Calculated properties

Formula; System; Theory; Remark; Initial-state O 1s binding-energy shift (relative to its element's mean in the defect-free film) [eV]; Initial-state O 1s binding-energy shift (relative to the same atom without the defect) [eV]
non-crystalline InGaZnO4 formed by cooling at 270 kelvin per picosecond; "O atom (bonded to 2 Ga and 1 Zn; 2.83 Å from the defect) at an O vacancy holding one H (charge +1; as H on metal; the missing O was bonded to 1 In and 3 Zn; nearest metals Zn at 1.9 Å, Zn at 1.9 Å, Zn at 2.3 Å, In at 2.4 Å and Ga at 3.6 Å)"; r2SCAN; "not checked against measurements; a learned potential made the glass; without the cell's charged background, about 0.2 eV higher per unit of positive charge; with the core hole its sign may differ"; 0.64; 0.06